Computed values

compound; space group; theory; absorption cross section per unit volume of a small sphere in water from 400 to 700 nm [μm²/μm³]; absorption cross section per unit volume of a small sphere in water from 700 to 1350 nm [μm²/μm³]
PtTe; No. 166; r2SCAN+rVV10; 16; 5.7